Computed values

Formula; Space group; System; Functional; Remark; Energy relative to the P-42m ordering [meV per atom]
Au2WS4; C2/m; -; DFT-LDA; doubtful: it includes the strain energy of another functional's geometry; 93.77
SnGeSi6; Cm, no. 8; Cm order with 67% unlike pairs; PET-OMat-S (machine-learned potential); -; -4.712